Computed values

We ran r²SCANh on gadolinium indate (GdInO3) (space group R-3c) and found that its magnetization M is 1.40 μ_B/atom.
When CuMnAs (space group P4/nmm) (-2% biaxial strain in the (001) plane) is calculated with hybrid DFT (HSE06) (remark: not the ground state; doubtful: it relaxed to a cell whose proportions differ from the given one's by over 8%), the magnetization M is 1.61 μ_B/atom.